{"formula": "VHfGe4", "sg": "C2/m", "xc": "r2SCAN", "density of states within about 0.2 eV of the Fermi energy [states/eV per atom]": 0.462}
{"formula": "ZrHfSe2Te2", "sg": "C2/m", "case": "(100)-plane biaxial strain: -2.4%, cell clamped out of plane", "xc": "rev-vdW-DF2", "density of states within about 0.2 eV of the Fermi energy [states/eV per atom]": 0.190}
{"formula": "bcc K", "case": "(001) biaxial strain, ε = +2%", "xc": "HSE06", "density of states within about 0.2 eV of the Fermi energy [states/eV per atom]": 0.659, "Fermi velocity averaged over the Fermi surface [10⁵ m/s]": 9.608}
{"formula": "Fe2Co3Ni", "sg": "C2/m", "xc": "SOGGA11", "density of states within about 0.2 eV of the Fermi energy [states/eV per atom]": 1.022, "degree of spin polarisation around E_F [%]": -66.16, "maximum atom-resolved spin moment [Bohr magnetons]": 2.621}
{"formula": "Zn2PdLaCa", "sg": "Imm2", "xc": "HSEsol", "density of states within about 0.2 eV of the Fermi energy [states/eV per atom]": 0.587, "Hill-averaged shear modulus G_H [GPa]": 21.59, "polycrystalline Young's modulus (Hill) [GPa]": 57.73, "Hill-averaged Poisson ratio": 0.337, "polycrystalline longitudinal sound velocity [km/s]": 3.755, "S-wave velocity of the polycrystalline material [km/s]": 1.862}
{"formula": "IrFrF6", "sg": "R-3", "xc": "BEEF-vdW", "density of states within about 0.2 eV of the Fermi energy [states/eV per atom]": 0.973, "degree of spin polarisation around E_F [%]": -100, "maximum atom-resolved spin moment [Bohr magnetons]": 1.263}
{"formula": "GaCoOsTi", "sg": "F-43m", "xc": "AM05", "density of states within about 0.2 eV of the Fermi energy [states/eV per atom]": 0.253, "Fermi velocity averaged over the Fermi surface [10⁵ m/s]": 2.213}
{"formula": "HfCo2Si2", "sg": "I4/mmm", "case": "6 GPa", "xc": "LDA", "density of states within about 0.2 eV of the Fermi energy [states/eV per atom]": 0.454}
{"formula": "CuIr2Ba", "sg": "R3m", "xc": "LDA", "density of states within about 0.2 eV of the Fermi energy [states/eV per atom]": 1.079, "Fermi velocity averaged over the Fermi surface [10⁵ m/s]": 2.423}
{"formula": "Al3Sr2Ge", "sg": "R-3m", "xc": "HSE12s", "density of states within about 0.2 eV of the Fermi energy [states/eV per atom]": 0.344}
{"formula": "VRh", "sg": "Pmma", "case": "on the lattice of CrRh", "xc": "r2SCAN", "density of states within about 0.2 eV of the Fermi energy [states/eV per atom]": 1.199, "Fermi velocity averaged over the Fermi surface [10⁵ m/s]": 3.144}
{"formula": "Co2MoTa3", "sg": "Fmm2", "xc": "PBEsol", "density of states within about 0.2 eV of the Fermi energy [states/eV per atom]": 0.887, "intraband plasma frequency ω_p (isotropic average) [eV]": 3.199, "directionally averaged resistivity–mean free path product [10⁻¹⁶ Ω m²]": 13.74}
{"formula": "Zr2VC", "sg": "P-6m2", "xc": "optB88-vdW", "density of states within about 0.2 eV of the Fermi energy [states/eV per atom]": 1.164}
{"formula": "SrCaBr2", "sg": "R-3m", "case": "-1.5% uniaxial strain along [1-100]", "xc": "r2SCAN", "density of states within about 0.2 eV of the Fermi energy [states/eV per atom]": 0.565, "Fermi velocity averaged over the Fermi surface [10⁵ m/s]": 3.153, "E_strain [meV per atom]": 0.398, "σ (uniaxial, tension positive) [GPa]": -0.242}
{"formula": "Sn2Pt2Rh", "sg": "P-3m1", "xc": "r2SCAN", "density of states within about 0.2 eV of the Fermi energy [states/eV per atom]": 0.525}
{"formula": "anti-CdI2-type Ta2C", "case": "(11-20) biaxial strain, ε = +0.8%", "xc": "PBEsol", "density of states within about 0.2 eV of the Fermi energy [states/eV per atom]": 0.241, "E_strain [meV per atom]": 3.023, "average in-plane stress (σ_xx + σ_yy)/2 (tensile > 0) [GPa]": 4.287}
{"formula": "La3ZnO", "sg": "Pm-3m", "xc": "r2SCAN", "remark": "doubtful", "density of states within about 0.2 eV of the Fermi energy [states/eV per atom]": 0.610}
{"formula": "SnIn2S", "sg": "R-3m", "xc": "r2SCAN", "density of states within about 0.2 eV of the Fermi energy [states/eV per atom]": 0.413, "Fermi velocity averaged over the Fermi surface [10⁵ m/s]": 9.117}
{"formula": "La3CuGe3", "sg": "Imm2", "xc": "PBEsol", "density of states within about 0.2 eV of the Fermi energy [states/eV per atom]": 0.815}
{"formula": "RuPb2", "sg": "I4/mcm", "case": "at 4.5 GPa", "xc": "r2SCAN", "density of states within about 0.2 eV of the Fermi energy [states/eV per atom]": 0.762}
{"formula": "Al3Pd2PtZr3", "sg": "P-62m", "xc": "r2SCAN-L", "density of states within about 0.2 eV of the Fermi energy [states/eV per atom]": 0.697}
{"formula": "Ru2HfZr", "sg": "P4/mmm", "xc": "r2SCAN", "density of states within about 0.2 eV of the Fermi energy [states/eV per atom]": 0.201, "Fermi velocity averaged over the Fermi surface [10⁵ m/s]": 5.878, "intraband plasma frequency ω_p (isotropic average) [eV]": 4.258, "free-carrier plasma energy in the ab plane [eV]": 4.273, "Drude plasma frequency for light polarized along c [eV]": 4.227, "directionally averaged resistivity–mean free path product [10⁻¹⁶ Ω m²]": 21.21}
{"formula": "PdIn2Au2Sb", "sg": "R3m", "xc": "HSE03", "density of states within about 0.2 eV of the Fermi energy [states/eV per atom]": 0.374}
{"formula": "Hf2TaCN", "sg": "R3m", "xc": "HSE06", "density of states within about 0.2 eV of the Fermi energy [states/eV per atom]": 0.165}